Al₁₃C₂ in No. 166 | PBEsol | lowest zone-center optical phonon frequency (negative if imaginary) -44.15 cm-1
C₃H₆NSb in No. 15, at 4 GPa | rVV10 | lowest zone-center optical phonon frequency (negative if imaginary) 37.26 cm-1
BaPtNiAl₅ in No. 44 | PET-OMat-S (machine-learned potential) | lowest zone-center optical phonon frequency (negative if imaginary) 50.94 cm-1
Ta₂AlWN₂ in No. 11 | SevenNet-0 (machine-learned potential) | lowest zone-center optical phonon frequency (negative if imaginary) 70.97 cm-1
Sn₄PbSi₃ in No. 38 | MACE-MPA-0 (machine-learned potential) | lowest zone-center optical phonon frequency (negative if imaginary) 18.01 cm-1
Pt₃Ag₅ in No. 65 | PBEsol | lowest zone-center optical phonon frequency (negative if imaginary) 80.13 cm-1
ZnPd₂In in No. 123 | PET-OMat-S (machine-learned potential) | lowest zone-center optical phonon frequency (negative if imaginary) 86.97 cm-1
TiMn₄Mo₅ in No. 123 | PET-OMat-S (machine-learned potential) | lowest zone-center optical phonon frequency (negative if imaginary) 63.56 cm-1